Simulation summary

formula & system & method & remark & core-level Si 2p binding-energy shift (relative to the mean line inside the Si without the defect) [eV] \\
\hline
SiO2 on (001) silicon (model 3) & Si atom (bonded to 1 F at 1.59 Å, 2 O at 1.62 to 1.63 Å and 1 Si at 2.28 Å; bonded to the added F; 0.4 Å into the amorphous SiO2 from the interface) at a regular Si-Si bond with added 2 F (charge 0; 0.6 Å into the Si from the interface) in a stack & r2SCAN ΔSCF on HSE06 geometries & atoms' shifts narrowly missed their lab check; one small model of the interface; atoms move off their sites; the frozen core made Si's shifts 12% too large in test molecules; includes this model's interface dipole & 2.97 \\